Computed values

NbMnAu2 (No. 123) by r²SCAN => C11 203 GPa, C12 109 GPa, C13 132 GPa, C33 216 GPa, C44 88.9 GPa, C66 40.4 GPa
Sc2ZrRu3 (No. 164) by r²SCAN => C11 262 GPa, C12 113 GPa, C13 129 GPa, C33 244 GPa, C44 89.9 GPa, C14 -23.0 GPa
orthorhombic silicon phosphide by r²SCAN+rVV10 => C11 171 GPa, C12 24.6 GPa, C13 9.7 GPa, C22 130 GPa, C23 15.0 GPa, C33 26.2 GPa
MgAl2Se2S2 (No. 166) by r²SCAN+rVV10 => C11 104 GPa, C12 35.9 GPa, C13 12.5 GPa, C33 47.7 GPa, C44 11.4 GPa, C14 -1.5 GPa
Ga8O5(BO4)(BO3)3 (No. 8) by r²SCAN => C11 206 GPa, C12 112 GPa, C13 101 GPa, C22 346 GPa, C23 103 GPa, C33 175 GPa
SrMg4Ag (No. 51) by r²SCAN => C11 49.6 GPa, C12 30.7 GPa, C13 24.4 GPa, C22 54.0 GPa, C23 24.0 GPa, C33 55.6 GPa
LaMgZn2Ga2 (No. 164) by r²SCAN => C11 154 GPa, C12 39.2 GPa, C13 35.7 GPa, C33 111 GPa, C44 38.2 GPa, C14 8.1 GPa
Ca2YPd3 (No. 65) by r²SCAN => C11 105 GPa, C12 51.1 GPa, C13 44.0 GPa, C22 101 GPa, C23 43.8 GPa, C33 106 GPa
BiSnSbO6 (P312) by r²SCAN => C11 278 GPa, C12 134 GPa, C13 98.2 GPa, C33 161 GPa, C44 72.3 GPa, C15 20.2 GPa
Ni5As (No. 12) by r²SCAN => C46 0.0 GPa
V2TeSe3 (No. 6) by r²SCAN+rVV10 => C46 -7.0 GPa
SrScPt2Ga4 (No. 38) by r²SCAN => C44 30.8 GPa, C55 44.3 GPa, C66 72.0 GPa
Sc2Mo3Ge4 (No. 62) by r²SCAN => C11 291 GPa, C12 86.2 GPa, C13 99.5 GPa, C22 302 GPa, C23 110 GPa, C33 278 GPa
MgFeAlO4 (No. 91) by r²SCAN+U => C11 344 GPa, C12 100 GPa, C13 152 GPa, C33 281 GPa, C44 123 GPa, C66 70.2 GPa
Y6As2TeSe3 (C2/m) by r²SCAN+rVV10 => C44 82.6 GPa, C55 39.2 GPa, C66 34.6 GPa, C15 20.8 GPa, C25 -11.0 GPa, C35 -8.2 GPa
PtAlCrO6 (No. 102) by r²SCAN => C11 317 GPa, C12 236 GPa, C13 161 GPa, C33 500 GPa, C44 134 GPa, C66 231 GPa
C16H36Ag2N4O5 (No. 5) by r²SCAN+rVV10 => C44 4.5 GPa, C55 6.9 GPa, C66 0.9 GPa, C15 2.5 GPa, C25 1.6 GPa, C35 1.6 GPa
yttrium oxycarbonate (No. 40) by r²SCAN => C11 285 GPa, C12 93.6 GPa, C13 103 GPa, C22 183 GPa, C23 109 GPa, C33 184 GPa
CaCrP4O12 (C2/c) by r²SCAN+U => C46 -11.7 GPa
Ba3Ag2Au (No. 65) by r²SCAN => C11 45.6 GPa, C12 20.7 GPa, C13 20.2 GPa, C22 45.4 GPa, C23 20.0 GPa, C33 44.7 GPa
Ni5Se8 (No. 216) by r²SCAN => C11 106 GPa, C12 54.9 GPa, C44 29.9 GPa
AgTi(SO4)2 (No. 12) by r²SCAN+U => C44 26.5 GPa, C55 11.9 GPa, C66 25.5 GPa, C15 18.7 GPa, C25 18.7 GPa, C35 11.0 GPa
ScAl3C3 (No. 194) by r²SCAN => C11 394 GPa, C12 105 GPa, C13 69.0 GPa, C33 331 GPa, C44 159 GPa
HgC4N3H5Cl2 (P21/m) by r²SCAN+rVV10 => C46 -3.3 GPa